When SnSi2C3 in Imm2 is calculated with PET-MAD-S 1.6 (machine-learned potential), the lowest optical phonon at the zone centre (negative if imaginary) is 198.8 cm⁻¹. When Cr2SbCl in R-3m is calculated with PET-OMat-S (machine-learned potential), the lowest optical phonon at the zone centre (negative if imaginary) is -45.41 cm⁻¹.